PtNiGeSi (#26), (010) face, 17.9 Å thin film
functional: DFT-PBEsol
work function: 4.84 eV

Mg-La-Ni compound MgLa2Ni2 (#127), V(Ni) (q = 0) defect, 30-site supercell
functional: PW91
N(E) within ~0.4 eV of E_F: 0.762 states/eV per atom

FeNiSi2 (iron nickel silicide) (#31), (010) face, 5.3 Å thin film
functional: DFT (LDA)
remark: doubtful
work function: 5.02 eV

LiGeSi (#160), (11-20) face, 11.6 Å thin film
functional: r2SCAN+D3(BJ)-ATM
N(E) within ~0.2 eV of E_F: 0.298 states/eV per atom

Pt3Hg (Pm-3m), Au substituting for Hg, 1 in 8
functional: LAK
remark: doubtful: it includes the strain energy of another functional's geometry
energy of substitution: -0.35 eV

HfSiC2 (#160), (11-20) face, 6.6 Å thin film
functional: DFT-PBE
IP: 3.78 eV

GeScBiTe4 (#119)
functional: DFT-r2SCAN
formation energy: -0.48 eV/atom

ZrSnS2Se2 (P2/m)
functional: r2SCAN+rVV10+SOC
remark: doubtful
N(E) within ~0.2 eV of E_F: 0.101 states/eV per atom

SnSeS (#74), (110) face, 8.0 Å thin film
functional: DFT-r2SCAN
E_surf: 0.33 J m-2

inverse spinel zinc orthostannate (#74)
functional: DFT-PBE
unit cell dimension a: 6.095 angstrom
b-axis length: 6.325 angstrom
cell parameter along the c axis: 8.813 angstrom

HfTaO4 (hafnium tantalum oxide) (#166)
functional: DFT-PBE
formation energy: -2.81 eV/atom

B11 TiAg (P4/nmm), (100) surface, 5.7 Å film
functional: DFT-PBEsol
E_surf: 1.84 J m-2

VW2N3 (P-6m2), neutral W-on-V antisite, 24-atom cell
functional: DFT-PBE
N(E) within ~0.4 eV of E_F: 0.478 states/eV per atom

ZrTi3O8 (zirconium titanium oxide) (#65), (100) face, 9.9 Å thin film
functional: rigid-ion Morse (force field)
E_surf: 1.82 J m-2

AlB2-type vanadium diboride, (11-20) face, 7.5 Å thin film
functional: DFT (LDA)
work function: 5.64 eV
experiment: VB2 (P6/mmm): work function = 3.88 eV (probably effective work function, thermionic emission)

SnGeSi4O12 (#5)
functional: SevenNet-l3i5 (machine-learned potential)
volume: 14.2 Å^3/atom

WMoSe2Te2 (#31), freestanding sheet, layer number N = 1
functional: r2SCAN+rVV10
remark: doubtful
IP: 4.61 eV

Li6SbAsO8 (P2), neutral Li vacancy (site 3 of 6), 32-atom cell, from the pure elements
functional: SevenNet-l3i5 (machine-learned potential)
formation energy E_f: 4.08 eV

AlB3N4 (#6), Ge(Al) defect, 1-in-4 replacement
functional: SevenNet-0 (machine-learned potential)
remark: doubtful: it includes the strain energy of another functional's geometry
energy of substitution: 2.94 eV

TaW3Ag (Cm), (010) surface, 4.6 Å film
functional: PET-OMAD-S (machine-learned potential)
E_surf: 2.47 J m-2

Ba2TiNbS6 (barium titanium niobium sulfide) (#164), (10-10) face, 17.5 Å thin film
functional: DFT-PBEsol
work function: 3.75 eV

Ba4Zr2SnPbO12 (#139)
functional: SevenNet-0 (machine-learned potential)
bulk elastic modulus: 132 GPa

TaWSe4 (Pmmn), sheet, 2 layers
functional: PBE+D3(BJ)
cleaving energy: 0.62 J m-2

beta-gallium(II) sulfide, freestanding sheet, thickness of 2 layers
functional: PBE+D3
IP: 5.99 eV
experiment: GaS (P63/mmc): ionisation energy = 6.5 eV